{"formula": "hexagonal Ti2PtAl3", "sg": "P63/mmc, no. 194", "case": "(10-10) face, 8.9 Å thick", "xc": "DFT-r2SCAN", "remark": "doubtful", "workfunction [eV]": 4.0}
{"formula": "RhPtPdSn", "sg": "Pmmm", "case": "neutral Rh-on-Sn antisite, 32-atom cell", "xc": "DFT-r2SCAN", "average outward relaxation of the first-neighbor shell around the defect [Å]": -0.035, "maximum host-atom displacement [Å]": 0.070}
{"formula": "tetragonal Sc2SbTe", "sg": "P4/mmm, no. 123", "case": "(110) face, 5.8 Å thick", "xc": "r2SCAN+SOC", "remark": "doubtful", "workfunction [eV]": 3.8}
{"formula": "rhombohedral V4Mo3", "sg": "R-3m, no. 166", "case": "(0001) face, 6.2 Å thick", "xc": "DFT-HSE06", "theoretical electronic band gap [eV]": 0.0}
{"formula": "cubic LiBa2PtO6", "sg": "Fm-3m, no. 225", "xc": "r2SCAN-L", "electronic DOS in a window of about ±0.4 eV centered on the Fermi energy [states/eV per atom]": 0.767}
{"formula": "orthorhombic Zn3STe2", "sg": "C222, no. 21", "case": "Zn_i^{0}, 24-atom supercell, referenced to the pure elements", "xc": "r2SCAN+rVV10", "formation energy E_f [eV]": 2.0}
{"formula": "Sr2Pd4P3", "sg": "I-4m2", "case": "(100) surface, 8.4 Å film", "xc": "HLE17", "theoretical electronic band gap [eV]": 0.0}
{"formula": "Sr3GeO", "sg": "Pnma", "case": "(001) surface, 3.5 Å film", "xc": "DFT-PBEsol", "CBM depth below vacuum [eV]": 2.5}
{"formula": "chalcopyrite CdGeP2", "sg": "I-42d", "case": "Zn substituting for Ge, 1 in 8", "xc": "DFT-HSE06", "remark": "doubtful: it includes the strain energy of another functional's geometry", "substitution energy E_sub [eV]": 1.7}
{"formula": "trigonal PdNi3GeSi", "sg": "P3m1, no. 156", "case": "Au_Pd, 1 in every 6 substituted", "xc": "DFT-r2SCAN", "cell parameter a [Å]": 3.953, "unit cell dimension c [Å]": 5.374, "mean distance between the dopant and its 14 nearest neighbours [Å]": 2.739, "ΔV_atom/V_atom [%]": 0.927}
{"formula": "trigonal ordered Cs0.5Rb0.5Te0.5Se0.5", "sg": "P3m1, no. 156", "case": "Va_Se^{0}, 36-atom simulation cell", "xc": "DD-r2SCANH", "theoretical largest gap near EF [eV]": 2.392, "theoretical energy gap between occupied and unoccupied states [eV]": 2.392}
{"formula": "orthorhombic TaMo3Se8", "sg": "Pmm2, no. 25", "case": "S_Se (site 3 of 4), 1 in every 16 substituted", "xc": "DFT-r2SCAN", "remark": "doubtful: the cells may differ in a second way, such as a distortion that only some of them made, so their differences needn't come from the stated change", "electronic DOS in a window of about ±0.4 eV centered on the Fermi energy [states/eV per atom]": 0.248}
{"formula": "rhombohedral Tl2MnSnCl6", "sg": "R-3, no. 148", "case": "(11-20) face, 14.8 Å thick", "xc": "DFT-HSE06", "remark": "not the ground state", "magnetization M [Bohr magnetons per atom]": 0.5}
{"formula": "tetragonal ZrMnGa5", "sg": "P4/mmm, no. 123", "case": "Va_Mn^{0}, 28-atom simulation cell", "xc": "DFT-r2SCAN", "electronic DOS in a window of about ±0.4 eV centered on the Fermi energy [states/eV per atom]": 0.375, "spin polarisation of the electronic states near the Fermi level [%]": -2.22, "M_tot per cell [Bohr magnetons]": 8.094, "largest on-site spin moment [Bohr magnetons]": 2.993}
{"formula": "orthorhombic ordered Hg0.5Zn0.5S", "sg": "Pmc21, no. 26", "xc": "DFT-PBEsol", "average volume per atom [A^3/atom]": 22}
{"formula": "TaWReS6", "case": "As substituting for S (next to 1 Re and 2 W) in a sheet, 1 in 30", "xc": "DFT-r2SCAN", "cell parameter a [Å]": 3.221, "unit-cell parameter b [Å]": 16.65, "geometric thickness (center to center of the outermost atoms) [Å]": 3.341, "mean distance between the dopant and its 3 nearest neighbours [Å]": 2.546, "change in the in-plane area per atom [%]": 0.718}